Simulation summary

r2SCAN gives europium disilicide (EuSi2) in P-3m1, trigonal a net spin moment of 0.00 μB/atom.
r²SCAN+rVV10 predicts that thallium mercury chloride (TlHgCl3) in P3_121, trigonal has a net spin moment of 0.00 μB/atom.
r2SCAN predicts that Pb2MnF6 in C2/m has a net spin moment of 0.00 μB/atom.
PBE gives SmSI in Pmmn (remark: 4f moments left out) a net spin moment of 0.00 μB/atom.
r2SCAN gives intermetallic Hf5Ga4 in P6_3/mcm, hexagonal (remark: the magnetic order is undecided) a net spin moment of 0.00 μB/atom.
r²SCAN+U gives K2MnVCl6 in Fm-3m a net spin moment of 0.80 μB/atom.
HSE06 gives radium actinium niobium oxide (Ra2AcNbO6) in C2/m, monoclinic a net spin moment of 0.00 μB/atom.
r2SCAN predicts that magnesium mercury sulfide (MgHgS2) in I-42d, tetragonal has a net spin moment of 0.00 μB/atom.
r²SCAN+U predicts that cobalt iron aluminum oxide (CoFe3Al2O8) in C222_1, orthorhombic has a net spin moment of 0.21 μB/atom.
HSE06 gives chalcopyrite LISe a net spin moment of 0.00 μB/atom.
r2SCAN predicts that intermetallic RbPtBi in P2_13, cubic has a net spin moment of 0.00 μB/atom.
r2SCAN gives RaBaCo2O6 in Pmc21 a net spin moment of 0.00 μB/atom.
r²SCAN+U predicts that lithium chromium technetium oxide (LiCrTcO4) in Cmc2_1, orthorhombic has a net spin moment of 0.43 μB/atom.
r2SCAN predicts that lithium neptunium oxide (LiNpO3) in Cmcm, orthorhombic has a net spin moment of 0.00 μB/atom.
PBE gives KInSn2S6 in P-31m a net spin moment of 0.00 μB/atom.
PBE gives Lu3NiOs5 in P-3m1 a net spin moment of 0.00 μB/atom.
r2SCAN gives copper manganese oxide (Cu3MnO5) in P-1, triclinic a net spin moment of 0.00 μB/atom.
PBE predicts that LaZrBO5 in C2/c has a net spin moment of 0.00 μB/atom.
r2SCAN gives osmium beryllium silicide (Os4Be2Si3) in R-3m, rhombohedral a net spin moment of 0.00 μB/atom.
r2SCAN predicts that lead magnesium scandium oxide (PbMgSc2O5) in Cmcm, orthorhombic has a net spin moment of 0.00 μB/atom.
r²SCAN+U gives manganese fluoride (Mn2F5) in C2, monoclinic a net spin moment of 0.00 μB/atom.
r2SCAN predicts that magnesium zinc beryllium sulfide (Mg2ZnBeS4) in I-4, tetragonal has a net spin moment of 0.00 μB/atom.
r²SCAN+U predicts that lutetium manganese oxide (Lu2Mn13O16) in C2/m, monoclinic has a net spin moment of 0.16 μB/atom.
r²SCAN+rVV10 predicts that Eu4Cl7F in Pmn2_1, orthorhombic has a net spin moment of 2.33 μB/atom.